DFT results

According to DFT-r2SCAN, the C11b MoSi<sub>2</sub> (112)[1-10] symmetric tilt GB with B on Si sites (1.22 solute atoms per nm²) (remark: not checked against measurements) has a segregation energy from the same sort of site in bulk MoSi<sub>2</sub> (negative if bound) at the most stable site of -1.34 eV.
According to LAK, Cd<sub>3</sub>In (#221) (r2SCAN structure) (remark: the lattice has imaginary phonons at 295 K in one or more functionals) has a ρλ at constant λ of 8.44 ×10⁻¹⁶ Ω m².
According to r2SCAN+rVV10, a free-standing wurtzite (P6_3mc) AlN(0001) slab with 6 cation layers (2×2 cell, with 3 × (Cl⁻ added on the positive face and H⁺ added on the negative face) per 33 Å² cell) (remark: not checked against measurements) has an average bond length of 3-fold coordinated N at the negative polar surface of 1.81 angstrom, an avg. N Bader charge (bound to 3 cations, negative polar face) of -2.36 e, an average bond length of NH coordinated to 3 cations on the negatively polarized surface of 1.90 angstrom and an average Bader charge q<sub>B</sub> of NH bridging 3 cations on the negatively polarised face of -1.63 e.
At the r2SCAN+rVV10 level, one Mg atom on a free-standing octahedral (1T) HfSe<sub>2</sub> monolayer missing one Se atom from its upper face (where it lands from above) (remark: this method missed its lab check) shows a height above the mid-plane of the sheet of 2.07 angstrom.
According to r2SCAN + Landauer transport, aluminum incorporated on the nickel sublattice at the Σ5 (210) symmetric tilt grain boundary about [001] in CsCl-type NiAl (2.73 solute atoms per nm²) (remark: this method missed its lab check on pure metals' clean boundaries; may not be converged) has an excess specific resistance relative to the clean boundary of 0.165 fΩ m², a resistance–area product (RA) of 0.983 fΩ m², an average probability of electron reflection of 50.0 % and an areal Landauer conductance of 0.5091 ×10¹⁵ S/m².
According to r2SCAN+rVV10, the etch step *TiCl2 + *O + HF(g) + H2O(g) → *TiCl2-F + *O-H + H2O(g) (HF splitting its H-F bond over TiCl2 and O, with H2O as the proton's relay) on rutile TiO<sub>2</sub>(110) after chlorination to a terminal Cl density of 2.6/nm² and a bridging Cl density of 2.6/nm² (at a site where one Ti atom starts bonded to O at 1.83, O at 1.84, O at 1.96, O at 2.01, Cl at 2.47, Cl at 2.50 Å, 1.15 nm² cell) (remark: not checked against measurements; a barrierless path may exist; a higher saddle may lie on the way; includes the strain of a crowded layer; sensitive to the slab's thickness; the barrier may be largely the molecule's release from another site; the saddle covers only a later part of the step) has an activation barrier relative to the adsorbed state of 1.05 eV and a transition-state energy relative to the separated reactants of -1.28 eV.
According to transition-state theory on HSE06-D3(BJ)//r2SCAN+rVV10, HfCl4 adsorbed on a full inhibitor layer of benzenethiol (bound by PhSH + OH* → C6H5S* + H2O; 4.2 per nm²), less one molecule per cell, on amorphous HfO2 with 6.7 OH per nm² (1.19 nm² cell, gas at 10 Pa) (remark: not checked against measurements; one patch of a glass that a learned potential made; with estimated vibrations) has a log10(θ) at adsorption-desorption equilibrium for the intact molecule, 250 °C, reactions ignored of -0.4.
At the DFT-PBEsol level, Ba<sub>3</sub>Hf<sub>2</sub>O<sub>7</sub> in the Ruddlesden-Popper structure (stress-free, space group I4/mmm) (remark: not checked against measurements) shows a lowest optical phonon frequency ω(Γ) for the 24-atom cell with no LO-TO correction of 34 1/cm and a highest long-wavelength optical phonon frequency (24-atom cell, no longitudinal-transverse splitting) of 805 1/cm.
At the DFT-r2SCAN level, the C<sub>Si</sub>–V<sub>N</sub> pair in β-silicon nitride (charge +3, on the N site with 3 Si at 1.73 Å) shows an average Bader charge of 2 Si atoms 3.2 Å from the defect center (higher-valued of 2 types at that distance) of 3.08 e, a Bader charge of one N atom 3.3 Å from the defect center of -2.30 e, a ⟨q<sub>Bader</sub>⟩ over 2 Si atoms at 3.4 Å from the defect centre of 3.08 e and a Bader charge of one N atom 3.9 Å from the defect center of -2.29 e.
At the harmonic transition-state theory on rev-vdW-DF2 level, cyclo[C(CH<sub>2</sub>CH<sub>3</sub>)CH<sub>2</sub>CH<sub>2</sub>CH<sub>2</sub>CH]* + * → cyclo[C(CH<sub>2</sub>CH<sub>3</sub>)CH<sub>2</sub>CH<sub>2</sub>CHCH]* + H* on IrAl(110) (Al/Ir-terminated) (remark: this method missed its lab check on barriers) shows a 200 °C forward rate constant, log10(k/s⁻¹) of 6.4, a 300 °C forward rate constant, log10(k/s⁻¹) of 7.6, a 400 °C forward rate constant, log10(k/s⁻¹) of 8.5, a log10 k<sub>b</sub> (s⁻¹ per site, unit coverages) at 300 °C of 4.3 and a log10 of the reaction probability per gas-surface collision at 300 °C of -0.4.
According to rev-vdW-DF2, Ti5 cluster adsorbed on clean MgO(100) (unreacted with the surface) (remark: the same calculation in r2SCAN+rVV10 missed its lab check) has an energy of the heaped or upright form less the flat-lying form of -1.26 eV.
At the DFT-r2SCAN level, tungsten at the coincidence-lattice interface of ruthenium (0001) with the nitrogen-terminated (111) face of TiN (substituting on the most open Ru site, one solute atom per 1.01 nm², matched at 16:13 surface cells, rotated by 13.9°, TiN strained by 0.3% and 0.3%) (remark: not checked against measurements; an idealized interface, with no sites tried inside the TiN) shows a segregation energy ΔE<sub>seg</sub> from a bulk Ru substitutional site (negative if bound) of -0.14 eV.